Simulation summary

Calculations on triclinic CuAuSn₃ in P1̄, No. 2 with r2SCAN meta-GGA yield an electronic density of states at the Fermi level N(E_F) of 0.41 per eV per atom.

With r2SCAN meta-GGA, we obtain for monoclinic Y₆C₃Te₂ in C2/m, No. 12 a first-neighbor distance r(Y–C) of 2.49 Å and a first-neighbor distance r(Y–Te) of 3.11 Å.